Computed values

[HSE] O vacancy near the SiO2/Si0.75Ge0.25(110) interface, with Si0.75Ge0.25 strained to Si, interface 1, depth 5.1 Å into a-SiO2, 2 silicon neighbors (remark: one site in one model; shallow levels aren't counted): stable charge across the gap of Si0.75Ge0.25 = 0.00 e